rev-vdW-DF2 run on CH2OH adsorbed on the (0001) surface of ruthenium precovered with 1.3 dmbd per nm², 1.59 nm² cell, dmbd: 2,3-dimethylbutadiene finished: adsorbate net charge from Bader charge analysis = -0.28 e, ΔWF on adsorption = -0.13 eV, largest harmonic frequency of the adsorbed species = 3513 cm-1
r2SCAN+rVV10 run on MoO2Cl2 adsorbed on diamond(111), with one H on each top C atom, coverage 1.14 per nm², intact (remark: the gap nearly closes, so it's sensitive to the cell and method) finished: Q_Bader(adsorbate), net = -0.13 e, E_vac(after adsorption) − E_vac(before adsorption) = 0.71 eV
r2SCAN+rVV10 run on EtOH adsorbed on AlN(10-10), with one OH on each top Al and one H on each top N, coverage 1.08 per nm², intact (remark: the surface is metastable, as it has a lower form) finished: Q_Bader(adsorbate), net = -0.01 e, E_vac(after adsorption) − E_vac(before adsorption) = -0.23 eV
r2SCAN+rVV10 run on CH4 adsorbed on bare NiO(100), coverage 0.73 per nm², intact (remark: no Hubbard U) finished: Q_Bader(adsorbate), net = 0.00 e, E_vac(after adsorption) − E_vac(before adsorption) = -0.11 eV, absolute net spin population of the adsorbate from Hirshfeld analysis = 0.01 μB
rev-vdW-DF2 run on Si2H6 adsorbed on Si-terminated tetragonal MoSi2(112) precovered with 3.6 (Cp) per nm², 1.65 nm² cell (remark: the search may have missed a lower arrangement of the layer) finished: adsorbate net charge from Bader charge analysis = 0.00 e, ΔWF on adsorption = 0.02 eV, largest harmonic frequency of the adsorbed species = 2173 cm-1
rev-vdW-DF2 run on atomic F adsorbed on Al-terminated γ-TiAl(110) precovered with 17.5 Al per nm², 1.37 nm² cell finished: adsorbate net charge from Bader charge analysis = -0.99 e, ΔWF on adsorption = -0.04 eV, largest harmonic frequency of the adsorbed species = 315 cm-1
rev-vdW-DF2 run on adsorbed H on I-precovered (6.7 nm⁻²) Ni-terminated δ-Ni2Si(100) (cell axes ordered b < a < c), 1.05 nm² cell finished: adsorbate net charge from Bader charge analysis = -0.17 e, ΔWF on adsorption = 0.04 eV, largest harmonic frequency of the adsorbed species = 1475 cm-1
rev-vdW-DF2 run on SiH2I on Si-terminated Mo3Si(110) with 7.4 Br atoms per nm² preadsorbed, 1.35 nm² cell (remark: the layer rearranges into a higher form than its reference, and a lower one may exist) finished: adsorbate net charge from Bader charge analysis = -0.06 e, ΔWF on adsorption = -0.03 eV, largest harmonic frequency of the adsorbed species = 2204 cm-1
r2SCAN+rVV10 run on O3/amorphous HfO2 adsorption system with a bare substrate, coverage 0.84 per nm², intact (remark: one small patch, and a learned potential made the glass) finished: Q_Bader(adsorbate), net = -0.50 e, E_vac(after adsorption) − E_vac(before adsorption) = 0.06 eV
r2SCAN+rVV10 run on MeOH adsorbed on fluorinated hexagonal La2O3(0001), with 15.0 F per nm², coverage 0.83 per nm², intact (remark: one of several forms of this termination; the surface is metastable, as it has a lower form; a bond of the surface opens) finished: Q_Bader(adsorbate), net = 0.04 e, E_vac(after adsorption) − E_vac(before adsorption) = -0.77 eV
rev-vdW-DF2 run on CHCHO adsorbed on the Ir(100) surface finished: adsorbate net charge from Bader charge analysis = -0.57 e, ΔWF on adsorption, 1.19 nm² per adsorbate = -0.45 eV, largest harmonic frequency of the adsorbed species = 3039 cm-1
rev-vdW-DF2 run on SiH3 adsorbed on the Ru/Si-terminated (110) facet of RuSi with CsCl-type structure at an Si precoverage of 8.2 per nm², 0.97 nm² cell (remark: a pose with a barely broken bond is lower; an adsorbed state may be short-lived) finished: adsorbate net charge from Bader charge analysis = 0.13 e, ΔWF on adsorption = -0.07 eV, largest harmonic frequency of the adsorbed species = 2152 cm-1